Simulation summary

According to DFT (r2SCAN), Sr₃SbI₃ [I4₁32, No. 214] has an energy of formation of -1.77 eV/atom.

According to r2SCAN+rVV10, CaIr₂B₂ [Fddd, No. 70] has an energy of formation of -0.76 eV/atom.

At the DFT (r2SCAN) level, Bi₆TiF₂₂ [P1̄, No. 2] shows an energy of formation of -2.76 eV/atom.

According to DFT (r2SCAN), Al₇Si₄As₇ [P3m1, No. 156] has an energy of formation of -0.45 eV/atom.

At the hybrid DFT (HSE06) level, AgCdBr₃ [R3̄, No. 148] shows an energy of formation of -0.80 eV/atom.

At the r2SCAN+rVV10 level, W₃Ga₂Si₄ [I4/mmm, No. 139] shows an energy of formation of -0.17 eV/atom.

At the OFR2 level, MgMo9Zn7Al18Ge [P1] shows an energy of formation of -0.25 eV/atom.

At the DFT (r2SCAN) level, Ca2AuBi [Fm-3m] shows an energy of formation of -0.93 eV/atom.